Computed values

Compound & Case & Functional & Remark & Thermodynamic energy threshold E$_{thr}$ at 0 K [eV] \\
\hline
the gas-phase dissociative electron attachment e⁻ + MoO2Cl(OMe) → MoOCl(OMe) + O⁻ & - & B2GP-PLYP-D3(BJ)//ωB97X-D3(BJ) & not checked against measurements & 5.26 \\
gas-phase dissociative electron attachment e⁻ + SiCl2(OMe) → SiCl2 + OCH3⁻ & - & r2SCAN-D4//ωB97X-D3(BJ) & not checked against measurements & 1.73 \\
gas-phase DEA channel CF$_{3}$SO$_{3}$H + e⁻ → CF$_{3}$SO$_{2}$ + OH⁻ & parent molecule: trifluoromethanesulfonic acid & PBE0-D3(BJ)//ωB97X-D3(BJ) & not checked against measurements & 2.03 \\
dissociative attachment of a free electron to SbFBr (gas phase, products SbBr⁻ and F) & - & r2SCAN-D4//ωB97X-D3(BJ) & not checked against measurements & 2.83 \\
loss of Br⁻ from CHF$_{2}$Br on gas-phase electron attachment to leave neutral CHF$_{2}$ & - & r2SCAN-D4//ωB97X-D3(BJ) & not checked against measurements & -0.44 \\
gas-phase dissociative ionization e⁻ + AlH3(NHMe2) → AlH2(NHMe2)⁺ + H + 2 e⁻ & - & r2SCAN-D4//ωB97X-D3(BJ) & not checked against measurements & 9.03 \\
gas-phase electron-impact dissociative ionization IF + e⁻ → F⁺ + I + 2e⁻ & - & CCSD(T)//ωB97X-D3(BJ) & not checked against measurements & 20.03 \\
gas-phase dissociative electron attachment e⁻ + Mo(dmae) → Mo⁻ + dmae & dmae: 2-dimethylaminoethoxo & ωB97M-V//ωB97X-D3(BJ) & not checked against measurements & 2.68 \\
gas-phase dissociative ionization e⁻ + BCl(OEt) → B(OEt)⁺ + Cl + 2 e⁻ & - & ωB97M-V//ωB97X-D3(BJ) & not checked against measurements & 11.88 \\
electron-induced heterolytic cleavage WO(OH) → W(OH)⁺ + O⁻ in the gas phase & - & ωB97M-V//ωB97X-D3(BJ) & not checked against measurements & 13.46 \\
the gas-phase dissociative electron attachment e⁻ + SiMe(OEt) → SiMe⁻ + OEt & - & CCSD(T)//ωB97X-D3(BJ) & not checked against measurements; a structure keeps a stray imaginary mode & 3.92 \\
electron-induced loss of a singly charged oxygen cation from gas-phase ReO$_{2}$F$_{3}$ leaving neutral ReOF$_{3}$ and 2 free electrons & - & B2GP-PLYP-D3(BJ)//ωB97X-D3(BJ) & not checked against measurements & 19.69 \\
gas-phase ion-pair formation e⁻ + AlCl2(NEtMe) → AlCl(NEtMe)⁺ (rearranged) + Cl⁻ + e⁻ & - & CCSD(T)//ωB97X-D3(BJ) & not checked against measurements & 8.21 \\
electron-induced loss of a singly charged chlorine cation from gas-phase SiClI leaving neutral SiI and 2 free electrons & - & r2SCAN-D4//ωB97X-D3(BJ) & not checked against measurements & 17.31 \\
gas-phase dissociative ionization e⁻ + Zn(iPr) → Zn + iPr⁺ + 2 e⁻ & - & r2SCAN-D4//ωB97X-D3(BJ) & not checked against measurements & 7.76 \\
gas-phase dissociative ionization e⁻ + SiH3(SMe) → SiH2(SMe) + H⁺ + 2 e⁻ & - & B2GP-PLYP-D3(BJ)//ωB97X-D3(BJ) & not checked against measurements & 17.28 \\
the gas-phase dissociative ionization e⁻ + Mo(CO)3(CNMe) → Mo(CO)2(CNMe)⁺ + CO + 2 e⁻ & CNMe: methyl isocyanide & PBE0-D3(BJ)//ωB97X-D3(BJ) & not checked against measurements; a ground state's spin is unsure & 8.85 \\
electron-induced heterolytic cleavage CH$_{2}$FCHF$_{2}$ → CH$_{2}$FCHF⁺ + F⁻ in the gas phase & parent molecule: 1,1,2-trifluoroethane & PBE0-D3(BJ)//ωB97X-D3(BJ) & not checked against measurements & 10.20 \\
the gas-phase dissociative electron attachment e⁻ + ReOF3 → ReOF2 + F⁻ & - & CCSD(T)//ωB97X-D3(BJ) & not checked against measurements & 0.64 \\
gas-phase ion-pair formation e⁻ + GaMe2(tBu) → GaMe(tBu)⁺ + CH3⁻ + e⁻ & - & PBE0-D3(BJ)//ωB97X-D3(BJ) & not checked against measurements & 8.86 \\
dissociative attachment of a free electron to MoOS (gas phase, products MoO⁻ and S) & - & CCSD(T)//ωB97X-D3(BJ) & not checked against measurements; some of this molecule's thresholds have a large triples correction; a ground state's spin is unsure & 3.57 \\
electron-induced breakup of a free SiH$_{3}$(OCH$_{2}$CF$_{3}$) molecule into structurally rearranged SiH$_{2}$(OCH$_{2}$CF$_{3}$)⁺, a neutral hydrogen atom and 2 outgoing electrons & - & ωB97M-V//ωB97X-D3(BJ) & not checked against measurements & 10.33 \\
gas-phase dissociative ionization e⁻ + MoCl3(NEt2) → MoCl2(NEt2)⁺ (rearranged) + Cl + 2 e⁻ & - & PBE0-D3(BJ)//ωB97X-D3(BJ) & not checked against measurements & 10.91 \\
gas-phase ion-pair formation e⁻ + ScCl2(OEt) → ScCl2⁻ + OEt⁺ (rearranged) + e⁻ & - & r2SCAN-D4//ωB97X-D3(BJ) & not checked against measurements & 9.97 \\
the gas-phase dissociative electron attachment e⁻ + GaMe2(iBu) → GaMe2 + iBu⁻ & - & r2SCAN-D4//ωB97X-D3(BJ) & not checked against measurements & 2.92 \\
electron-induced loss of a singly charged oxygen cation from gas-phase RuO$_{2}$H$_{2}$ leaving neutral Ru(O)H$_{2}$ and 2 free electrons & - & PBE0-D3(BJ)//ωB97X-D3(BJ) & not checked against measurements & 18.95 \\
the gas-phase dissociative electron attachment e⁻ + Rh(O)H → RhO + H⁻ & - & CCSD(T)//ωB97X-D3(BJ) & not checked against measurements; some of this molecule's thresholds have a large triples correction & 1.87 \\
the gas-phase dissociative electron attachment e⁻ + SbH2I → SbH2 + I⁻ & - & PBE0-D3(BJ)//ωB97X-D3(BJ) & not checked against measurements & -0.81 \\
gas-phase dissociative ionization e⁻ + nHexNH2 → CH3CH2CH2CH2CH2⁺ (rearranged) + CH2NH2 + 2 e⁻ & parent molecule: hexylamine & r2SCAN-D4//ωB97X-D3(BJ) & - & 10.02 \\
dissociative electron ionisation of an isolated MoCl$_{2}$(CO)$_{3}$ molecule into MoCl$_{2}$(CO)$_{2}$⁺, neutral CO and 2 outgoing electrons & - & PBE0-D3(BJ)//ωB97X-D3(BJ) & not checked against measurements; a ground state's spin is unsure & 9.47 \\
the gas-phase dissociative electron attachment e⁻ + SiH2(OEt) → SiH2 + OEt⁻ & - & PBE0-D3(BJ)//ωB97X-D3(BJ) & not checked against measurements & 2.24 \\
gas-phase negative-ion formation process BeF + e⁻ → F⁻ + Be & - & CCSD(T)//ωB97X-D3(BJ) & not checked against measurements & 2.44 \\